1. La3Ag2Zn2 (space group Immm, No. 71): r2SCAN meta-GGA reflectance (λ = 450 nm) 54 %, reflectance (λ = 550 nm) 64 %, reflectance (λ = 633 nm) 71 %, reflectance (λ = 650 nm) 71 %
2. La2Cu4InSn3 (space group P-4m2): r2SCAN meta-GGA Sn 5p partial density of states at the Fermi level per eV per Sn atom 0.37
3. YbOBr (space group P4/nmm, No. 129): r2SCAN+rVV10 elastic constant C11 161 GPa, elastic constant C12 38.1 GPa, elastic constant C13 18.0 GPa, elastic constant C33 31.6 GPa, elastic constant C44 16.4 GPa, elastic constant C66 49.4 GPa
4. NaZr2VF11 (space group C2/m, No. 12): r2SCAN+U n(Zr 4d) per atom summed over filled states 1.5, barycentre of the filled part of the Zr 4d band referenced to the valence band edge Ev -7.52 eV, n(V 3d) per atom summed over filled states 3.3, barycentre of the filled part of the V 3d band referenced to the valence band edge Ev -0.63 eV, n(F 2p) per atom summed over filled states 5.6, barycentre of the filled part of the F 2p band referenced to the valence band edge Ev -6.37 eV